We ran r²SCAN with spin–orbit coupling on BaYAuTe2Se (No. 63) (remark: The undoped crystal's own electrons and holes change the coefficient by 10 μV/K or more up to 10¹⁸ per cm³ at 900 K, and the second set's often at heavier doping and lower temperature too. Those values hang on the gap, and on giving electrons and holes the same relaxation time. r2SCAN usually makes a gap too narrow. HSE06 gives these bands a gap of 1.18 eV) and found that its σaa/τ at zero doping and T = 600 K is 0.0011 ×10¹⁸ per Ω m s, its σaa/τ at zero doping and T = 900 K is 0.035 ×10¹⁸ per Ω m s, its b-axis electrical conductivity per relaxation time σ/τ of the undoped material at 600 K is 0.00043 ×10¹⁸ per Ω m s, its b-axis electrical conductivity per relaxation time σ/τ of the undoped material at 900 K is 0.014 ×10¹⁸ per Ω m s, its intrinsic σ/τ along c at 600 K is 0.00035 ×10¹⁸ per Ω m s and its intrinsic σ/τ along c at 900 K is 0.011 ×10¹⁸ per Ω m s.
When ordered Ba0.5Ca0.5AgP (No. 164) is calculated with r²SCAN with spin–orbit coupling (remark: The undoped crystal's own electrons and holes change the coefficient by 10 μV/K or more up to 10¹⁹ per cm³ at 600 K and up to 10¹⁹ at 900 K, and the second set's often at heavier doping and lower temperature too. Those values hang on the gap, and on giving electrons and holes the same relaxation time. r2SCAN usually makes a gap too narrow. HSE06 gives these bands a gap of 0.56 eV), the σaa/τ at zero doping and T = 300 K is 0.025 ×10¹⁸ per Ω m s, the σaa/τ at zero doping and T = 600 K is 0.87 ×10¹⁸ per Ω m s, the σaa/τ at zero doping and T = 900 K is 3.6 ×10¹⁸ per Ω m s, the intrinsic σ/τ along c at 300 K is 0.0075 ×10¹⁸ per Ω m s, the intrinsic σ/τ along c at 600 K is 0.21 ×10¹⁸ per Ω m s and the intrinsic σ/τ along c at 900 K is 0.76 ×10¹⁸ per Ω m s.
We ran HSE06 with spin–orbit coupling on ordered WSe1.5S0.5 (No. 187) and found that its undoped electrical conductivity over relaxation time at 600 K is 0.0037 ×10¹⁸ per Ω m s and its undoped electrical conductivity over relaxation time at 900 K is 0.072 ×10¹⁸ per Ω m s.
When WC-type NbN (P-6m2) is calculated with HSE06 with spin–orbit coupling, the σaa/τ at zero doping and T = 300 K is 18 ×10¹⁸ per Ω m s, the σaa/τ at zero doping and T = 600 K is 21 ×10¹⁸ per Ω m s, the σaa/τ at zero doping and T = 900 K is 26 ×10¹⁸ per Ω m s, the intrinsic σ/τ along c at 300 K is 14 ×10¹⁸ per Ω m s, the intrinsic σ/τ along c at 600 K is 15 ×10¹⁸ per Ω m s and the intrinsic σ/τ along c at 900 K is 18 ×10¹⁸ per Ω m s.